First-principles data

compound	space group	case	functional	remark	result
TaWS2Se2	P3m1	+2% biaxial strain in the (0001) plane	DFT (LDA)	-	computed band gap 0.0 eV
tetragonal In1 La2 Sr1	P4/mmm	-	PBEsol+D3(BJ)+SOC	-	mean Fermi velocity 1.847 10⁵ m/s
monoclinic I5 K2 Li3	C2/m	-	DFT-HSE06	-	formation energy -1.5 eV/atom
D022 HfAl3	I4/mmm	-	DFT-PBEsol	-	density of states within about 0.2 eV of the Fermi level 0.320 states/eV per atom; mean Fermi velocity 6.422 10⁵ m/s
trigonal Pt1 S1 Te3 V1	P3m1	-	DFT (LDA)	doubtful: it includes the strain energy of another functional's geometry	formation energy -0.4 eV/atom
hexagonal Al3 Cu1 Ga2 Mg3	P-62m	-	DFT-r2SCAN	-	formation energy -0.2 eV/atom
rhombohedral As2 Ti1 Zr1	R-3m	-	DFT-PBEsol	-	volume 18 Å³/atom
tetragonal Ag1 Ga1 Zr2	P4/mmm	-	DFT (LDA)	-	formation energy -0.4 eV/atom
monoclinic S1 Se1 Sn1	P2/m	-	rVV10	-	computed smallest direct gap 0.659 eV
tetragonal Ru1 Sn2	I4/mcm	-	MS2	-	density of states within about 0.4 eV of the Fermi level 0.620 states/eV per atom
orthorhombic Cu2ZnSiS4	-	-	DFT-r2SCAN	-	formation energy -0.7 eV/atom
hexagonal K1 Pb1 Sb1	P63mc	-	DFT-PBEsol	-	elastic constant C33 24.52 GPa; elastic constant C44 12.21 GPa; Poisson's ratio (Hill average) 0.267; longitudinal speed of sound in a polycrystal 2.525 km/s; transverse speed of sound in a polycrystal 1.423 km/s; elastic Debye temperature 141.1 K
tetragonal Co1 Pt8	I4/mmm	-0.75% (001) biaxial strain	DFT-HSE06	-	computed band gap 0.0 eV
Ca2Rh2Zn	Immm	-	r²SCAN+SOC	-	formation energy -0.5 eV/atom
trigonal Al3 Ga1 N2 P2	P3m1	+4.5% (0001) biaxial strain	DFT-PBEsol	-	energy relative to the unstrained cell 34.56 meV/atom; mean in-plane stress, positive in tension 7.285 GPa
tetragonal Al3 Fe4 Ga1 Ge4	I4mm	-	DFT-HSE06	without LO-TO splitting	highest zone-center phonon frequency 377 cm-1
tetragonal Ni2 Pd1 Ru1	P4/mmm	in the MnPdNi2 lattice	DFT-HSE06	doubtful: it relaxed to a cell whose proportions differ from the given one's by over 8%	lowest optical phonon at the zone centre (negative if imaginary) 125.8 cm⁻¹
orthorhombic Ca1 Cl1 Cs2 I3	Immm	-	DFT-r2SCAN	doubtful	hole mass (harmonic mean over directions) 1.599 m_e
BeHg3Te4	I-42m	-	DFT-r2SCAN	-	formation energy -0.2 eV/atom
HfTi5N6	P-6m2	-	DFT-HSE06	-	computed band gap 0.0 eV
trigonal In1 Sb2 Zn2	P-3m1	-	DFT (LDA)	-	density of states within about 0.2 eV of the Fermi level 0.298 states/eV per atom
La4N2Se3	C2/c	-	N12-SX	-	computed band gap 2.4 eV
trigonal S1 Se3 Ti1 W1	P3m1	-	GFN1-xTB (tight binding)	doubtful: it relaxed to a cell whose proportions differ from the given one's by over 8%	density of states within about 0.2 eV of the Fermi level 0.735 states/eV per atom
orthorhombic La2 Pd2 Si1	Immm	-	DFT-r2SCAN	doubtful: the average over energy may be far from the value at the Fermi level itself, and can even change the other way	density of states within about 0.2 eV of the Fermi level 0.373 states/eV per atom